Q: What does LDA give for a sheet of β-PbO (Pbcm) (1 layer)?
A: The formation energy per atom is -1.17 eV per atom.

Q: What does optB88-vdW give for neutral Sn on the S site (Sn_S) (site 1 of 2) in trigonal PtSnS2Se2 (P3m1) (24-atom simulation cell, with respect to the elemental phases) (remark: doubtful: it includes the strain energy of another functional's geometry)?
A: The energy of formation is 1.83 eV.

Task: estimate the PBE result for rhombohedral PbSrTe2 (11-20) (R-3m) (4.7 Å thin film).
Answer: E_vac − E_VBM 4.86 eV

Q: What does r²SCAN give for hexagonal Ga4Ti5 (P6_3/mcm) (remark: doubtful: the average over energy may be far from the value at the Fermi level itself, and can even change the other way)?
A: The DOS within ~0.4 eV of EF is 0.986 states/eV per atom.